Simulation summary

Calculations on Cu3Rb3As2 (R-3m) (temperature: 600) with self-consistent phonons (a learned potential corrected by PBEsol, on DFT's structure as the potential relaxed it when warm) yield a SCPH static-limit frequency of the lowest superlattice phonon at 600 K with a potential corrected to the PBEsol level of 18 cm^-1, a static ω_min of the cell-doubling modes (SCPH, 600 K, PBEsol-corrected potential) of 27 cm^-1, a static frequency of the lowest zone-center optical phonon at 600 K (SCPH, PBEsol-corrected potential) of 47 cm^-1, a static SCPH frequency of the lowest Γ-point optical mode (when that mode is polar) at 600 K with a PBEsol-corrected potential of 47 cm^-1, an anharmonicity score σ^A at T = 600 K from SCPH using an ML potential corrected to PBEsol of 0.41 and a V(600 K) from SCPH with a PBEsol-corrected MLIP of 27.60 Å³ per atom.